lithium silver oxide (LiAgO) (P-42m, tetragonal), Pb incorporated on the Li sublattice, 1 out of 8
functional: DFT-PBE
cell parameter a: 4.628 Å
lattice parameter c: 8.772 Å
average bond length at the dopant site (2 nearest neighbors): 2.307 Å
volume change per atom: 4.342 %

intermetallic MnNi3, film with its surfaces parallel to the (111) planes, film thickness ~8 Å
functional: DFT-PBEsol
cell parameter a: 4.956 Å
average distance from each atom to its closest neighbor: 2.446 Å
thickness d from the bottommost to the topmost atom: 6.205 Å

Rh2O3 (R-3c), N substituting for O, 16.7% N
functional: DFT-r2SCAN
cell parameter a: 5.182 Å
lattice parameter c: 13.64 Å
average bond length at the dopant site (4 nearest neighbors): 1.994 Å
volume change per atom: -0.686 %

magnesium gold titanium germanide (MgAu2TiGe2) (R3m, rhombohedral)
functional: DFT-PBEsol
cell parameter a: 4.286 Å
lattice parameter c: 21.25 Å

TaNb3As2P2 (Pmm2, orthorhombic)
functional: DFT-r2SCAN
cell parameter a: 3.377 Å
b-axis length: 3.410 Å
lattice parameter c: 11.61 Å

GeSSe, sheet
functional: DFT-PBE
cell parameter a: 3.538 Å
thickness d from the bottommost to the topmost atom: 2.907 Å

zirconium pentatelluride (ZrTe5) (Cmcm, orthorhombic), Mo incorporated on the Zr sublattice, 1 out of 6
functional: rev-vdW-DF2
cell parameter a: 3.952 Å
b-axis length: 14.57 Å
lattice parameter c: 13.75 Å
average bond length at the dopant site (8 nearest neighbors): 2.859 Å
volume change per atom: -1.325 %

ordered Zr0.5Ti0.5Cu (Cm, monoclinic)
functional: DFT-PBEsol
cell parameter a: 6.194 Å
b-axis length: 8.188 Å
lattice parameter c: 4.955 Å

barium titanium tin oxide (Ba2TiSnO6) (P4/mmm, tetragonal)
functional: DFT-r2SCAN
cell parameter a: 4.075 Å
lattice parameter c: 8.114 Å
density: 6.622 g/cc
average distance from each atom to its closest neighbor: 2.172 Å
mean Ti–neighbor distance (6 nearest neighbors): 2.010 Å

MoSSe (P-3m1, trigonal), Te incorporated on the S sublattice, 1 out of 8
functional: PBE+D3(BJ)
cell parameter a: 3.228 Å
lattice parameter c: 12.60 Å
average bond length at the dopant site (3 nearest neighbors): 2.690 Å
volume change per atom: 2.730 %

SnSi4C3Ge2 (I-4m2)
functional: DFT-PBEsol
cell parameter a: 3.455 Å
lattice parameter c: 25.41 Å
density: 4.515 g/cc
average distance from each atom to its closest neighbor: 2.067 Å
separation of the closest pair of atoms: 1.976 Å

Hf2AsO2Cl (P21, monoclinic)
functional: DFT-PBE
cell parameter a: 5.660 Å
b-axis length: 5.748 Å
lattice parameter c: 5.983 Å
density: 8.532 g/cc
average distance from each atom to its closest neighbor: 2.244 Å
conventional-cell β: 93.04 deg

NaHg, (001) film, about 8 Å thick
functional: DFT-PBE
cell parameter a: 7.269 Å
b-axis length: 10.91 Å
average distance from each atom to its closest neighbor: 3.136 Å
thickness d from the bottommost to the topmost atom: 5.615 Å

cadmium(II) chloride (CdCl2) (P-4m2, tetragonal)
functional: r2SCAN+D3(BJ)
cell parameter a: 4.074 Å
lattice parameter c: 5.062 Å

lithium gold phosphide (Li2AuP) (P63/mmc, hexagonal)
functional: DFT-PBE
cell parameter a: 4.294 Å
lattice parameter c: 7.790 Å

intermetallic CoFe (R-3m, rhombohedral)
functional: DFT-PBE
cell parameter a: 2.535 Å
lattice parameter c: 12.24 Å
density: 8.389 g/cc
average distance from each atom to its closest neighbor: 2.511 Å
separation of the closest pair of atoms: 2.511 Å
expt.: CoFe (wairauite, Pm-3m): density 8.23 g/cm³ (calculated from X-ray cell)